crystal	symmetry	case	method	remark	γ_surf [J m-2]
AlAu2Ca	R-3m, No. 166	(11-20) surface, film thickness 4.5 Å	HSEsol	doubtful: it includes the strain energy of another functional's geometry	0.99
Co5Mn6Ge	Cmmm, No. 65	(010) surface, film thickness 6.0 Å	r2SCAN meta-GGA	doubtful	2.53
In3PAs2	Imm2, No. 44	(100) surface, film thickness 4.3 Å	WC	doubtful: it includes the strain energy of another functional's geometry	0.50
Sr2LuBiO6	P21/c	(010) surface, 5.9 Å film	r2SCAN+D4	-	1.34